Calculated properties

At the r2SCAN shifted to the HSE06 gap level, LaInPO (R-3m) shows a RI (long-wavelength limit) of 2.86, an optical dielectric constant of 8.17, a 589 nm refractive index of 3.23, a static electronic birefringence of 0.142, a birefringence Δn at 589 nm of 0.355 and a direct-transition absorption onset at α = 1 × 10⁴ cm⁻¹ of 2.46 eV.
According to r2SCAN shifted to the HSE06 gap, K$_{2}$ZnSn (Cmcm) has a RI (long-wavelength limit) of 3.14, an optical dielectric constant of 9.89, a 589 nm refractive index of 4.53, a static electronic birefringence of 0.702, a birefringence Δn at 589 nm of 1.573 and a direct-transition absorption onset at α = 1 × 10⁴ cm⁻¹ of 0.97 eV.
According to r2SCAN+rVV10 shifted to the HSE06 gap, C$_{8}$H$_{8}$BiCl$_{3}$N$_{4}$ (P$\bar{1}$) has a RI (long-wavelength limit) of 1.86, an optical dielectric constant of 3.46, a 589 nm refractive index of 1.91, a static electronic birefringence of 0.209, a birefringence Δn at 589 nm of 0.230 and an Abbe value of 23.
According to r2SCAN+rVV10 shifted to the HSE06 gap, Sn$_{2}$TeS (Pmc2$_{1}$) has a RI (long-wavelength limit) of 4.12, an optical dielectric constant of 17.0, a 589 nm refractive index of 5.35, a static electronic birefringence of 0.171, a birefringence Δn at 589 nm of 1.625 and a direct-transition absorption onset at α = 1 × 10⁴ cm⁻¹ of 1.36 eV.
According to r2SCAN+rVV10 shifted to the HSE06 gap, RbAg$_{2}$BrCl$_{2}$ (P2$_{1}$/m) has a RI (long-wavelength limit) of 1.87, an optical dielectric constant of 3.49, a 589 nm refractive index of 1.92, a static electronic birefringence of 0.037, a birefringence Δn at 589 nm of 0.053 and an Abbe value of 20.
According to r2SCAN shifted to the HSE06 gap+SOC, SrMgBiI (R$\bar{3}$m) has a RI (long-wavelength limit) of 2.65, an optical dielectric constant of 7.03, a 589 nm refractive index of 3.09, a static electronic birefringence of 0.100, a birefringence Δn at 589 nm of 0.133 and a direct-transition absorption onset at α = 1 × 10⁴ cm⁻¹ of 1.57 eV.
According to r2SCAN shifted to the HSE06 gap, Cs$_{4}$CaPb$_{3}$F$_{12}$ (Im$\bar{3}$m) has a RI (long-wavelength limit) of 1.65, an optical dielectric constant of 2.71, a 589 nm refractive index of 1.67, an Abbe value of 32, a direct-transition absorption onset at α = 1 × 10⁴ cm⁻¹ of 4.58 eV and a calculated absorption edge offset above E$_{g}$ of 0.01 eV.
At the r2SCAN shifted to the HSE06 gap level, Tl$_{2}$Ag$_{2}$TeS$_{4}$ (C2/m) shows a RI (long-wavelength limit) of 3.59, an optical dielectric constant of 12.9, a 589 nm refractive index of 4.67, a static electronic birefringence of 0.406, a birefringence Δn at 589 nm of 1.254 and a direct-transition absorption onset at α = 1 × 10⁴ cm⁻¹ of 1.08 eV.
At the r2SCAN shifted to the HSE06 gap+SOC level, Sr$_{2}$H$_{2}$Po (I4/mmm) shows a RI (long-wavelength limit) of 2.43, an optical dielectric constant of 5.90, a 589 nm refractive index of 2.79, a static electronic birefringence of 0.033, a birefringence Δn at 589 nm of 0.259 and a direct-transition absorption onset at α = 1 × 10⁴ cm⁻¹ of 1.99 eV.
At the r2SCAN+U shifted to the HSE06 gap level, Na$_{2}$Co(CO$_{3}$)(SO$_{4}$) (P2$_{1}$) shows a RI (long-wavelength limit) of 1.55, an optical dielectric constant of 2.42, a 589 nm refractive index of 1.57, a static electronic birefringence of 0.094, a birefringence Δn at 589 nm of 0.100 and an Abbe value of 61.
At the r2SCAN shifted to the HSE06 gap level, K$_{6}$Be$_{8}$O$_{11}$ (P$\bar{1}$) shows a RI (long-wavelength limit) of 1.59, an optical dielectric constant of 2.53, a 589 nm refractive index of 1.61, a static electronic birefringence of 0.019, a birefringence Δn at 589 nm of 0.021 and an Abbe value of 60.
At the r2SCAN shifted to the HSE06 gap level, Zn$_{6}$VO$_{4}$(PO$_{4}$)$_{3}$ (P1) shows a RI (long-wavelength limit) of 1.71, an optical dielectric constant of 2.92, a 589 nm refractive index of 1.73, a static electronic birefringence of 0.048, a birefringence Δn at 589 nm of 0.052 and an Abbe value of 43.
At the r2SCAN+rVV10 shifted to the HSE06 gap level, C$_{18}$H$_{14}$O$_{2}$ (P$\bar{1}$) shows a RI (long-wavelength limit) of 1.92, an optical dielectric constant of 3.69, a 589 nm refractive index of 2.03, a static electronic birefringence of 0.499, a birefringence Δn at 589 nm of 0.625 and an Abbe value of 9.4.
According to r2SCAN shifted to the HSE06 gap, CuMgZnF$_{6}$ (P4$_{2}$nm) has a RI (long-wavelength limit) of 1.46, an optical dielectric constant of 2.13, a 589 nm refractive index of 1.47, a static electronic birefringence of 0.003, a birefringence Δn at 589 nm of 0.002 and an Abbe value of 84.
According to r2SCAN shifted to the HSE06 gap+SOC, Sr4BiTe2Br (I4/mmm) has a RI (long-wavelength limit) of 2.51, an optical dielectric constant of 6.30, a 589 nm refractive index of 2.82, a static electronic birefringence of 0.069, a birefringence Δn at 589 nm of 0.074 and a direct-transition absorption onset at α = 1 × 10⁴ cm⁻¹ of 1.35 eV.
According to r2SCAN+rVV10 shifted to the HSE06 gap, PdGeTe3 (C2/m) has a RI (long-wavelength limit) of 3.71, an optical dielectric constant of 13.8, a 589 nm refractive index of 4.38, a static electronic birefringence of 0.392, a birefringence Δn at 589 nm of 1.959 and a direct-transition absorption onset at α = 1 × 10⁴ cm⁻¹ of 1.07 eV.
At the r2SCAN+rVV10 shifted to the HSE06 gap level, Sn$_{3}$Sb$_{4}$ (P$\bar{4}$3m) shows a RI (long-wavelength limit) of 4.51, an optical dielectric constant of 20.3, a 589 nm refractive index of 4.88, a direct-transition absorption onset at α = 1 × 10⁴ cm⁻¹ of 0.59 eV, a calculated absorption edge offset above E$_{g}$ of 0.25 eV and a direct-transition absorption onset at α = 10 × 10⁴ cm⁻¹ of 1.31 eV.
According to r2SCAN+U shifted to the HSE06 gap, Co2Fe3V(PO4)6 (P1) has a RI (long-wavelength limit) of 1.95, an optical dielectric constant of 3.82, a 589 nm refractive index of 2.16, a static electronic birefringence of 0.013, a birefringence Δn at 589 nm of 0.106 and a direct-transition absorption onset at α = 1 × 10⁴ cm⁻¹ of 2.28 eV.
According to r2SCAN shifted to the HSE06 gap, Cs$_{2}$CuF$_{5}$ (P4/mmm) has a RI (long-wavelength limit) of 1.56, an optical dielectric constant of 2.43, a 589 nm refractive index of 1.60, a static electronic birefringence of 0.116, a birefringence Δn at 589 nm of 0.156 and an Abbe value of 19.
According to r2SCAN+rVV10 shifted to the HSE06 gap, C$_{13}$H$_{16}$O (Cc) has a RI (long-wavelength limit) of 1.72, an optical dielectric constant of 2.97, a 589 nm refractive index of 1.76, a static electronic birefringence of 0.075, a birefringence Δn at 589 nm of 0.085 and an Abbe value of 32.
According to r2SCAN+rVV10 shifted to the HSE06 gap, C22H34Co2N2O20 (P-1) has a RI (long-wavelength limit) of 1.65, an optical dielectric constant of 2.71, a 589 nm refractive index of 1.67, a static electronic birefringence of 0.241, a birefringence Δn at 589 nm of 0.262 and an Abbe value of 37.
According to r2SCAN+rVV10 shifted to the HSE06 gap, DyOI (P4/nmm) has a RI (long-wavelength limit) of 2.13, an optical dielectric constant of 4.55, a 589 nm refractive index of 2.19, a static electronic birefringence of 0.123, a birefringence Δn at 589 nm of 0.138 and an Abbe value of 27.
According to r2SCAN+rVV10 shifted to the HSE06 gap, CuPt-ordered InGaAs$_{2}$ (R3m) has a RI (long-wavelength limit) of 3.46, an optical dielectric constant of 12.0, a 589 nm refractive index of 3.94, a static electronic birefringence of 0.061, a birefringence Δn at 589 nm of 0.056 and a direct-transition absorption onset at α = 1 × 10⁴ cm⁻¹ of 0.57 eV.
According to r2SCAN shifted to the HSE06 gap, Y$_{2}$Cu$_{2}$O$_{2}$TeS (P4mm) has a RI (long-wavelength limit) of 2.67, an optical dielectric constant of 7.14, a 589 nm refractive index of 2.91, a static electronic birefringence of 0.083, a birefringence Δn at 589 nm of 0.156 and a direct-transition absorption onset at α = 1 × 10⁴ cm⁻¹ of 2.25 eV.
According to r2SCAN+U shifted to the HSE06 gap, Rb3BaNi2F9 (P-3m1) has a RI (long-wavelength limit) of 1.50, an optical dielectric constant of 2.26, a 589 nm refractive index of 1.51, a static electronic birefringence of 0.013, a birefringence Δn at 589 nm of 0.014 and an Abbe value of 77.
According to r2SCAN shifted to the HSE06 gap, La$_{2}$HfN$_{2}$Te$_{2}$ (I4/mmm) has a RI (long-wavelength limit) of 3.10, an optical dielectric constant of 9.61, a 589 nm refractive index of 3.66, a static electronic birefringence of 0.085, a birefringence Δn at 589 nm of 0.300 and a direct-transition absorption onset at α = 1 × 10⁴ cm⁻¹ of 1.68 eV.
According to r2SCAN+U shifted to the HSE06 gap, Mn$_{6}$O$_{7}$F$_{5}$ (P1) has a RI (long-wavelength limit) of 2.10, an optical dielectric constant of 4.43, a 589 nm refractive index of 2.22, a static electronic birefringence of 0.370, a birefringence Δn at 589 nm of 0.374 and an Abbe value of 11.
At the r2SCAN shifted to the HSE06 gap level, NaPt2Se3 (P63mc) shows a RI (long-wavelength limit) of 3.23, an optical dielectric constant of 10.5, a 589 nm refractive index of 3.81, a static electronic birefringence of 0.739, a birefringence Δn at 589 nm of 1.648 and a direct-transition absorption onset at α = 1 × 10⁴ cm⁻¹ of 1.80 eV.
According to r2SCAN+rVV10 shifted to the HSE06 gap, TlSrScCl$_{6}$ (P$\bar{3}$1c) has a RI (long-wavelength limit) of 1.77, an optical dielectric constant of 3.12, a 589 nm refractive index of 1.81, a static electronic birefringence of 0.019, a birefringence Δn at 589 nm of 0.019 and an Abbe value of 29.
According to r2SCAN shifted to the HSE06 gap, SrLaCuS$_{3}$ (Pnma) has a RI (long-wavelength limit) of 2.52, an optical dielectric constant of 6.33, a 589 nm refractive index of 2.76, a static electronic birefringence of 0.019, a birefringence Δn at 589 nm of 0.083 and a direct-transition absorption onset at α = 1 × 10⁴ cm⁻¹ of 2.23 eV.
According to r2SCAN+rVV10 shifted to the HSE06 gap, LiTlHgS$_{2}$ (C2/m) has a RI (long-wavelength limit) of 2.64, an optical dielectric constant of 6.98, a 589 nm refractive index of 3.04, a static electronic birefringence of 0.207, a birefringence Δn at 589 nm of 0.458 and a direct-transition absorption onset at α = 1 × 10⁴ cm⁻¹ of 2.24 eV.
According to r2SCAN shifted to the HSE06 gap, parageorgbokiite (Cu$_{5}$O$_{2}$(SeO$_{3}$)$_{2}$Cl$_{2}$) has a RI (long-wavelength limit) of 2.04, an optical dielectric constant of 4.16, a 589 nm refractive index of 2.13, a static electronic birefringence of 0.081, a birefringence Δn at 589 nm of 0.113 and an Abbe value of 13.